Calculated properties

| Compound | Space group | System | Theory | Result |
|---|---|---|---|---|
| P$_4$S$_6$ | P2$_1$/c, No. 14 | - | r2SCAN+rVV10 | volumetric mass density 2.24 g/cc; decomposition energy (negative if stable) 10 meV atom⁻¹; cohesive energy 3.47 eV/atom |
| Cd2Si2AsP3 | C2 | - | DD-r2SCANH with spin-orbit coupling | theoretical energy band gap 1.98 eV |
| Sr3Bi5 | Fdd2 | (010) surface | r²SCAN | E$_{surf}$ 0.38 J/m2 |
| Bi$_7$GaV$_{24}$O$_{72}$ | C2, No. 5 | - | HSE06 | theoretical energy band gap 3.65 eV |